Calculated properties

Within r2SCAN+rVV10, substrate-free 1L 2H-MoSe₂ containing an intralayer Mn interstitial (remark: the same atoms are lower as another defect; such values missed their lab check) is found to have an E(0/1+) - E_VBM of 0.47 eV, an E_CBM - E(0/1+) of 1.10 eV, an absolute (+1/0) transition level (vacuum level = 0) of -5.11 eV, an E(1−/0) - E_VBM of 1.61 eV, an E_CBM - E(1−/0) of -0.04 eV and an absolute (0/-1) transition level (vacuum level = 0) of -3.97 eV. Within DD-r2SCAN, interstitial H in zinc-blende GaP [F-43m] (net spin 0 μB at charge +1 and 1 μB at charge 0, in a metastable form at charge 0) (remark: one charge is never the lowest (negative U)) is found to have an E(0/1+) - E_VBM of 1.72 eV and an E_CBM - E(0/1+) of 0.64 eV.